Simulation summary

Holes in monoclinic Li₄SeO₅ in C2/c was studied in r²SCAN with spin–orbit coupling, where its highest power factor over relaxation time (300 K) equals 14 ×10¹⁰ W/(m K² s), its highest power factor over relaxation time (600 K) equals 25 ×10¹⁰ W/(m K² s) and its highest power factor over relaxation time (900 K) equals 27 ×10¹⁰ W/(m K² s).